crystal	space group	case	functional	remark	result
beta-Ga2O3	C2/m	Be on Ga's site next to Ca on Ga's site, in its lowest form at each charge	DD-r²SCAN	the supercell may bias an open shell's anisotropy; not checked against measurements	dΔE_f/dε for (001) in-plane biaxial strain (positive in tension), q = -1, ε_F = 0 at the VBM -109 meV/%; ∂E_form/∂ε for [100] uniaxial loading with free lateral relaxation, tensile strain positive, charge -1, Fermi energy at the VBM -36 meV/%
baddeleyite-type HfO2	-	Ca_Hf–N_O, minimum-energy configuration at every charge state	DD-r²SCAN	the supercell may bias an open shell's anisotropy; not checked against measurements	dΔE_f/dε for (001) in-plane biaxial strain (positive in tension), q = +1, ε_F = 0 at the VBM -176 meV/%; ∂E_form/∂ε for [100] uniaxial loading with free lateral relaxation, tensile strain positive, charge +1, Fermi energy at the VBM -81 meV/%